DFT results

LaPdGa3 in I4mm was studied in r2SCAN, where its interband contribution to ε2 at 0.5 eV equals 49, its interband contribution to ε2 at 0.75 eV equals 51, its interband contribution to ε2 at 1 eV equals 35, its interband contribution to ε2 at 1.25 eV equals 36, its interband contribution to ε2 at 1.5 eV equals 33 and its interband contribution to ε2 at 2 eV equals 18.